First-principles data

| compound | space group | case | method | remark | result |
|---|---|---|---|---|---|
| In2 Pd3 Sb1 | - | (110) film, thickness ≈ 12 Å, indices referred to the ordered cell, Ga substituted for the outermost In | optB88-vdW | - | calculated band gap Eg 0.00 eV |
| Ca2Pt3CuAl4 | P-4m2 | neutral Ca-on-Pt antisite (5-fold site), 30-atom cell, from the pure elements | vdW-DF3-opt1 | doubtful: it includes the strain energy of another functional's geometry | energy of formation 3.97 eV |
| Cd2 Mg1 S3 | - | (10-10) film, approximately 10 Å thick, {211} in cubic notation, with zinc replacing the outermost cadmium | DFT-HSE06 | - | ionization energy 6.26 eV |
| tetragonal Ag1 Li2 Na1 Rb4 Te4 | #121 | - | DFT-r2SCAN | - | conduction-band effective mass 0.23 m0 |
| orthorhombic In1 La1 Zn2 (001) | #51 | 7.7 Å slab | DFT-HSE06 | doubtful | near-Fermi-level density of states (DOS, window half-width ≈ 0.2 eV) 0.586 states/eV per atom |
| SrMgGaGe2 | I-4m2 | neutral Mg-on-Ga antisite, 25-atom cell | r²SCAN+rVV10 | - | near-Fermi-level density of states (DOS, window half-width ≈ 0.4 eV) 0.337 states/eV per atom |
| TiWN | I41md | (110) surface, 7.4 Å film | DFT-HSE06 | - | calculated band gap Eg 0.00 eV |
| monoclinic Cd5 Mg1 Se1 Te5 | #6 | - | HSE12 | - | calculated largest spacing between adjacent energy levels near the Fermi level 1.850 eV; calculated HOMO-LUMO gap 1.850 eV |
| RuIn3 | P42/mnm | (100) surface, 10.5 Å film | DFT-PBEsol | - | surface energy σ 1.55 J/m² |
| trigonal Co1 Pd1 Sb2 (10-10) | #164 | 13.7 Å slab | r²SCAN+rVV10 | - | work function Φ 4.79 eV |
| cubic F6 Fr2 Ga1 Rb1 | #225 | Al on the Ga site (AlGa), 1-in-4 replacement | SCAN+rVV10 | - | calculated largest spacing between adjacent energy levels near the Fermi level 6.387 eV; calculated HOMO-LUMO gap 6.387 eV |
| triclinic Cl7 Mo2 O2 Tl1 | #2 | neutral Tl antisite on the Mo site (TlMo) (5-fold site), 24-atom host supercell | WC | - | net μ_spin per cell 1 μ_B; maximum site-projected spin moment 0.584 μ_B |
| monoclinic barium orthotitanate (Ba2TiO4) | #14 | Gd on the Ti site (GdTi), 1-in-4 replacement | DFT-r2SCAN | doubtful: it includes the strain energy of another functional's geometry | energy of substitution 3.73 eV |
| HgGeTe | P3m1 | - | DFT-HSE06 | doubtful: it includes the strain energy of another functional's geometry | formation energy per atom 0.02 eV atom⁻¹ |
| CaPt3P | Pm | neutral Pt-on-Ca antisite, 30-atom cell | DFT-r2SCAN | - | average outward displacement of the defect's nearest neighbors -0.057 Å; largest displacement magnitude among host-lattice atoms 0.373 Å |
| monoclinic As2 Sc6 Se1 Te3 | #12 | - | DFT-r2SCAN | - | near-Fermi-level density of states (DOS, window half-width ≈ 0.4 eV) 0.503 states/eV per atom |
| Y3ZrIr8 | Cm | Hf substituting for Y (next to 12 Ir, 1 Y and 3 Zr), 1 in 9 | DFT-PBEsol | - | near-Fermi-level density of states (DOS, window half-width ≈ 0.4 eV) 0.758 states/eV per atom |
| monoclinic Cu2 In5 Sr1 (001) | #12 | 8.1 Å slab | MACE-MPA-0 (machine-learned potential) | - | surface energy σ 0.53 J/m² |
| Pd4Ag5 | I4/mmm | (001) surface, 7.9 Å film | EAM (force field) | - | surface energy σ 1.23 J/m² |
| orthorhombic Mg1 Ni1 O2 | #47 | - | mBEEF | - | maximum site-projected spin moment 1.545 μ_B |
| ScTi5Co6 | Immm | (001) surface, 18.9 Å film | DFT-PBEsol | - | calculated band gap Eg 0.00 eV |
| WMoSe3Te | P-3m1 | Sb substituting for Se (site 1 of 3), 1 in 24 | HSE06+D3(BJ) | - | calculated largest spacing between adjacent energy levels near the Fermi level 0.285 eV; calculated HOMO-LUMO gap 0.000 eV |
| CrB-type manganese monoboride (100) | - | 8.7 Å slab | SOGGA | - | near-Fermi-level density of states (DOS, window half-width ≈ 0.2 eV) 0.737 states/eV per atom; spin polarisation near the Fermi level -17.91 %; maximum site-projected spin moment 3.136 μ_B |
| Sb2SnTe5 | P1 | - | MS-B86bl | - | conduction-band effective mass 0.53 m0 |